{"compound": "SrBiTiO3F3", "space_group": "Pc", "method": "G0W0@r²SCAN (with r²SCAN's spin-orbit coupling added)", "calculated spin-orbit-corrected G0W0 minimum direct gap [eV]": 5.11, "calculated minimum direct gap minus fundamental gap from G0W0 with spin-orbit coupling [eV]": 0.13}
{"compound": "NaLiF2", "space_group": "P4/mmm", "system": "(211) facet", "method": "DFT-r2SCAN", "remark": "perhaps lowered by a distortion", "surface energy γ [J m⁻²]": 0.4}
{"compound": "Zn2InTaO6", "space_group": "R3", "method": "DFT-HSE06", "average volume per atom [Å^3/atom]": 11}
{"compound": "Li7Au2Ta15O44", "space_group": "P1", "method": "r²SCANh", "calculated band gap [eV]": 2.1}
{"compound": "Nb2Se3", "space_group": "P6_3/mmc", "method": "r²SCAN+rVV10", "energy barrier for interlayer sliding [meV Å⁻²]": 1.65, "barrier height for layer gliding (at the higher-barrier gap where there are two) [meV Å⁻²]": 1.65}
{"compound": "La2AlB10", "space_group": "I-4m2", "method": "DFT-r2SCAN", "calculated band gap [eV]": 0.0}
{"compound": "Tb2CdS4", "space_group": "Fd-3m", "method": "DFT-r2SCAN", "E_b (hydrogenic donor) [meV]": 21.67, "donor Bohr radius [Å]": 23.9, "ε_static (point-charge screening)": 13.8}
{"compound": "K2As3", "space_group": "Fddd", "method": "DFT-r2SCAN", "average volume per atom [Å^3/atom]": 32}